(101) symmetric tilt grain boundary about the [010] axis in θ-CuAl₂, with Co replacing Al, 1.08 solute atoms per nm² / r²SCAN (remark: a lower structure of the clean boundary exists) / shortest Co-Al distance 2.34 Å / shortest Co-Cu distance 2.49 Å / expansion normal to the boundary, relative to the clean one 0.00 Å